DFT results

Within DFT (PBEsol), TlCs2As (space group P2_1/m) is found to have a Hill shear modulus of 7.59 GPa, an E_VRH of 18.65 GPa, a ν (Hill average) of 0.230, a longitudinal sound speed in the polycrystalline material of 1.946 km s⁻¹, a shear sound speed (polycrystalline) of 1.153 km s⁻¹ and a Debye temperature from elastic wave velocities of 111.5 K.
Sn3PbTe2Se2 (space group Cmmm) was studied in WC, where its Hill shear modulus equals 30.02 GPa, its E_VRH equals 75.61 GPa, its ν (Hill average) equals 0.260, its longitudinal sound speed in the polycrystalline material equals 3.696 km s⁻¹, its shear sound speed (polycrystalline) equals 2.106 km s⁻¹ and its Debye temperature from elastic wave velocities equals 224.4 K.
Within MACE-MPA-0 (machine-learned potential), Al2Ga2InP5 (space group I-4m2) is found to have a Hill shear modulus of 40.47 GPa, an E_VRH of 104.6 GPa, an elastic stiffness coefficient c11 of 147.2 GPa, an elastic stiffness coefficient c12 of 39.81 GPa, an elastic stiffness coefficient c13 of 66.78 GPa and an elastic stiffness coefficient c33 of 115.9 GPa.
SnNi2Y2 (space group P4/mbm) was studied in SevenNet-l3i5 (machine-learned potential), where its Hill shear modulus equals 22.91 GPa, its E_VRH equals 63.25 GPa, its elastic stiffness coefficient c11 equals 114.5 GPa, its elastic stiffness coefficient c12 equals 80.85 GPa, its elastic stiffness coefficient c13 equals 77.79 GPa and its elastic stiffness coefficient c33 equals 98.37 GPa.
Al7Ag2 (space group P-31m) was studied in SevenNet-0 (machine-learned potential), where its Hill shear modulus equals 13.29 GPa, its E_VRH equals 37.68 GPa, its elastic stiffness coefficient c11 equals 85.01 GPa, its elastic stiffness coefficient c12 equals 65.14 GPa, its elastic stiffness coefficient c13 equals 70.37 GPa and its elastic stiffness coefficient c33 equals 117.6 GPa.
Within MACE-MPA-0 (machine-learned potential), FeCu4S4 (space group I-42m) is found to have a Hill shear modulus of 36.27 GPa, an E_VRH of 91.76 GPa, an elastic stiffness coefficient c11 of 100.7 GPa, an elastic stiffness coefficient c12 of 47.15 GPa, an elastic stiffness coefficient c13 of 48.65 GPa and an elastic stiffness coefficient c33 of 94.92 GPa.
Au6SrBa2 (space group P6/mmm) was studied in PET-OMAD-S (machine-learned potential), where its Hill shear modulus equals 17.39 GPa, its E_VRH equals 46.86 GPa, its elastic stiffness coefficient c11 equals 101.2 GPa, its elastic stiffness coefficient c12 equals 71.00 GPa, its elastic stiffness coefficient c13 equals 33.46 GPa and its elastic stiffness coefficient c33 equals 46.70 GPa.
Within PET-OMAD-S (machine-learned potential), Cd2Si2AsP3 (space group C2) is found to have a Hill shear modulus of 36.99 GPa, an E_VRH of 95.65 GPa, a highest Γ-point phonon frequency of the simulation cell of 471.9 cm^-1, a ΔH_mix relative to CdSiP2 (I-42d) and CdSiAs2 (I-42d) of 1.875 meV atom⁻¹, a ν (Hill average) of 0.293 and a longitudinal sound speed in the polycrystalline material of 5.408 km s⁻¹.
Within DFT (PBEsol), TeSe3O8 (space group C2) is found to have a Hill shear modulus of 20.21 GPa, an E_VRH of 49.91 GPa, a highest Γ-point phonon frequency of the simulation cell of 822.5 cm^-1, a longitudinal sound speed in the polycrystalline material of 3.463 km s⁻¹, a shear sound speed (polycrystalline) of 2.039 km s⁻¹ and a Debye temperature from elastic wave velocities of 279.0 K.
Within DFT (PBEsol), CuLiK4AsSb (space group Cm) is found to have a Hill shear modulus of 9.26 GPa, an E_VRH of 23.90 GPa, a highest Γ-point phonon frequency of the simulation cell of 456.4 cm^-1, a ΔH_mix relative to K4Cu2AsSb (Amm2) and K4Li2AsSb (Amm2) of -6.306 meV atom⁻¹, a ν (Hill average) of 0.291 and a longitudinal sound speed in the polycrystalline material of 3.307 km s⁻¹.
Within DFT (PBEsol), VMgO3 (space group Cmcm) is found to have a Hill shear modulus of 34.61 GPa, an E_VRH of 94.40 GPa, a maximum spin magnetic moment on a single atom of 0.754 μ_B and a ν (Hill average) of 0.364.
Al5Pd6 (space group Immm) was studied in PET-OMat-S (machine-learned potential), where its Hill shear modulus equals 35.65 GPa, its E_VRH equals 98.20 GPa, its ν (Hill average) equals 0.377, its longitudinal sound speed in the polycrystalline material equals 4.857 km s⁻¹, its shear sound speed (polycrystalline) equals 2.155 km s⁻¹ and its Debye temperature from elastic wave velocities equals 292.2 K.
Within PET-MAD-S 1.6+D3(BJ) (machine-learned potential), Zn2HgMgSe4 (space group I-4) is found to have a Hill shear modulus of 21.47 GPa, an E_VRH of 57.04 GPa, an elastic stiffness coefficient c11 of 74.07 GPa, an elastic stiffness coefficient c12 of 47.06 GPa, an elastic stiffness coefficient c13 of 46.82 GPa and an elastic stiffness coefficient c33 of 70.09 GPa.
Ru2Ba2AsPF2 (space group Imma) was studied in PET-MAD-S 1.6 (machine-learned potential), where its Hill shear modulus equals 39.20 GPa, its E_VRH equals 99.15 GPa, its highest Γ-point phonon frequency of the simulation cell equals 371.3 cm^-1, its ΔH_mix relative to BaRuPF (P4/nmm) and BaRuAsF (P4/nmm) equals -3.766 meV atom⁻¹, its ν (Hill average) equals 0.265 and its longitudinal sound speed in the polycrystalline material equals 4.374 km s⁻¹.
V3Pd6CuAg2 (space group Cmmm) was studied in PET-MAD-S 1.6 (machine-learned potential), where its Hill shear modulus equals 59.55 GPa, its E_VRH equals 157.5 GPa, its highest Γ-point phonon frequency of the simulation cell equals 262.9 cm^-1, its ΔH_mix relative to VPd2Ag (P4/mmm) and VPd2Cu (P4/mmm) equals 10.44 meV atom⁻¹, its ν (Hill average) equals 0.323 and its longitudinal sound speed in the polycrystalline material equals 4.739 km s⁻¹.
Mg2Pb3S3Se2 (space group R-3m) was studied in PET-MAD-S 1.6 (machine-learned potential), where its Hill shear modulus equals 30.31 GPa, its E_VRH equals 77.54 GPa, its elastic stiffness coefficient c11 equals 89.99 GPa, its elastic stiffness coefficient c12 equals 37.92 GPa, its elastic stiffness coefficient c13 equals 42.70 GPa and its elastic stiffness coefficient c33 equals 101.3 GPa.